When Mg2Hg3ZnS6 [P3m1] (at 2 GPa) is calculated with PBEsol, the hole mass (harmonic mean over directions) is 0.284 m_e.

We ran r2SCAN on AlBNP [C2/m, no. 12] (with the lattice vectors of GaBNP) and found that its hole mass (harmonic mean over directions) is 0.562 m_e.

We ran LDA on C2H6Zn [P2_1/c, no. 14] (remark: doubtful) and found that its hole mass (harmonic mean over directions) is 1.927 m_e.

When SnTa2O6 [C2/c, no. 15] (at a pressure of 20 GPa) is calculated with PBEsol, the hole mass (harmonic mean over directions) is 0.616 m_e.

We ran mTASK on C6H8B2O4 [P-1, no. 2] (remark: doubtful) and found that its hole mass (harmonic mean over directions) is 1.956 m_e.

We ran r²SCAN+rVV10 on C6H9BrN2Se2 [C2/c, no. 15] (remark: doubtful) and found that its hole mass (harmonic mean over directions) is 3.092 m_e.

When hexagonal β-CuCNS (-1.6% [1-100] uniaxial strain) is calculated with PBEsol, the hole mass (harmonic mean over directions) is 0.762 m_e, the energy relative to the unstrained cell is 0.546 meV/atom and the uniaxial stress, positive in tension is -0.592 GPa.

When β-vanadium(V) oxide is calculated with vdW-DF-C09, the hole mass (harmonic mean over directions) is 2.374 m_e.